Computed values

Calculations on a 2D form of GeSb2STe3 in R3m, rhombohedral (1-layer) with rev-vdW-DF2 yield a formation energy of -0.1 eV/atom.
Calculations on Ni4FeRu3 in R-3m, rhombohedral with DFT (PBE) yield a formation energy of 0.1 eV/atom.
With WC, we obtain for Ba6N2AsP in Fm-3m, cubic a formation energy of -0.7 eV/atom.
With LAK, we obtain for Ta4AsP3 in Cm (remark: doubtful: it includes the strain energy of another functional's geometry) a formation energy of -0.8 eV/atom.
Calculations on TiO2(B) in C2/m, monoclinic with PW91 (remark: doubtful: it includes the strain energy of another functional's geometry) yield a formation energy of -3.2 eV/atom. When TiO2 (phase not stated) is measured, the formation enthalpy is -944.7 kJ/mol, or -3.264 eV/atom (298 K).
With DFT (r2SCAN), we obtain for RbAuCl3 in C2/m, monoclinic a formation energy of -1.2 eV/atom.
With PBEsol+D3, we obtain for ordered Sn0.125Ge0.375Si0.5C in R3m, rhombohedral (remark: doubtful: it includes the strain energy of another functional's geometry) a formation energy of 0.2 eV/atom.
With PET-OMat-S (machine-learned potential), we obtain for La2Cu2In in P4/mbm, tetragonal a formation energy of -0.3 eV/atom.
Calculations on HfZrW2N4O4 in Cm with BLYP (remark: doubtful: it includes the strain energy of another functional's geometry) yield a formation energy of -2.0 eV/atom.
With DFT (r2SCAN), we obtain for ordered Sc0.5Al0.5N in Pmm2, orthorhombic a formation energy of -1.7 eV/atom.
Calculations on Ti3Ni in Pm-3m with DFT (PBEsol) yield a formation energy of -0.1 eV/atom.
With PET-MAD-S 1.6 (machine-learned potential), we obtain for GeSi2N4 in P21/m a formation energy of -0.9 eV/atom.
Calculations on Hg2SeTe in P3m1 with PBE+D3(BJ) (remark: doubtful: it includes the strain energy of another functional's geometry) yield a formation energy of -0.1 eV/atom.
Calculations on LiZn2Mn3O8 in R3m, rhombohedral with DFT (PBEsol) yield a formation energy of -1.8 eV/atom.
With DFT (PBEsol), we obtain for hexagonal Mn3Ga (remark: not the ground state; doubtful: it includes the strain energy of another functional's geometry) a formation energy of 0.0 eV/atom.
With DFT-LDA, we obtain for ordered SrHf0.25Zr0.75O3 in P4/m, tetragonal (remark: doubtful: it includes the strain energy of another functional's geometry) a formation energy of -3.7 eV/atom.
With DFT (PBE), we obtain for MgTiO3 in C2/m, monoclinic a formation energy of -2.9 eV/atom. Experimentally, MgTiO3 (geikelite, R-3) has a formation enthalpy of -1572.8 kJ/mol, or -3.2602 eV/atom (298.15 K).
Calculations on orthorhombic CsPbBr3 in Pnma, orthorhombic with DFT (PBE) yield a formation energy of -1.4 eV/atom.
Calculations on PtPdTe4 in P21/c, monoclinic with DFT (r2SCAN) (remark: doubtful: it includes the strain energy of another functional's geometry) yield a formation energy of -0.3 eV/atom.
With rev-vdW-DF2, we obtain for IrPtSi2 in Pmc21, orthorhombic (remark: doubtful: it includes the strain energy of another functional's geometry) a formation energy of -0.7 eV/atom.
With DFT-LDA, we obtain for Ag2HgSiTe4 in I-42m, tetragonal a formation energy of -0.1 eV/atom.
Calculations on BaCa2F6 in Immm, orthorhombic with PET-MAD-S 1.6 (machine-learned potential) yield a formation energy of -4.2 eV/atom.
Calculations on a sheet of SnGeBi2Sb2Te8 with DFT (PBEsol) yield a formation energy of -0.1 eV/atom.
Calculations on MnAs2O6 in P-31m, trigonal with DFT (PBEsol) yield a formation energy of -1.3 eV/atom.